Simulation summary

With ωB97X-D3(BJ), we obtain for gaseous CoCl2(NMe3)⁺ (quintet, in loosely held pieces, cation of: dichloro(trimethylamine)cobalt) (remark: a ground state's spin is unsure) a shortest Co–Cl interatomic distance of 2.096 Å and a cobalt–nitrogen distance of 3.926 Å.
With PBE0-D3(BJ), we obtain for gaseous CoCl2(NH2Me) a shortest Co-Cl bond length (center to ligand) of 2.142 Å, a longest Co-Cl bond length, centre to ligand of 2.155 Å, an interatomic distance between the central cobalt atom and the nitrogen atom of the ligand of 2.063 Å, a partial charge on the central Co from IAO population analysis of 1.18 e and a QTAIM charge on the central Co of 1.17 e.
Calculations on gaseous CoCl2(PMe3) (name: dichloro(trimethylphosphine)cobalt) with ωB97X-D3(BJ) yield a shortest central atom–ligand distance d(Co–Cl) of 2.160 Å, a longest center-to-ligand Co–Cl distance of 2.173 Å, a cobalt–phosphorus distance of 2.353 Å, an angle between two Co–Cl bonds of 152 °, a θ_min(Cl–Co–P) of 100 ° and a maximum Cl-Co-P angle of 108 °.